Calculated properties

[TASK] Si dangling bond back-bonded to two C and one O near the SiO2/3C-SiC(001) interface, 0.8 Å into the 3C-SiC from interface 1 (remark: one site in one model; one charge is only metastable; the same calculation in HSE06 failed its lab check): transition level above valence band of 3C-SiC (0/-1) = 2.45 eV